thermal ALD of TiSi2 on Si-terminated C54-TiSi2(111) from Ti(N(CH3)2)2Cl2, then Si2H6, doses: 10 Pa for 2 s then 100 Pa for 10 s, with 5 s purges | a mean-field microkinetic model on RPBE//rev-vdW-DF2 (worse than guessing on published processes) (remark: this model missed its lab check; growth from the precursor alone may be false; the model has no sink for the precursor's carbon, so any that stays limits growth; some by-products' volatility is assumed; saturation is unsure, as dense layers rebuild the surface; no growth of TiSi2; that may be false, as this functional puts deposition too far uphill) | net Si loading per cycle at T = 400 °C 0.00 atoms/nm² | net Ti loading per cycle at T = 400 °C 0.00 atoms/nm²